DFT results

| compound | symmetry | system | functional | result |
|---|---|---|---|---|
| LiNaO₆Ta₂ | R3, no. 146 | - | optB88-vdW | CBM effective mass 0.89 m_0 |
| CoTe (cobalt(II) telluride) | P6₃/mmc, no. 194 | (101̄0) surface plane, 6.7 Å slab | DFT-PBEsol | specific surface energy 0.7 J m-2 |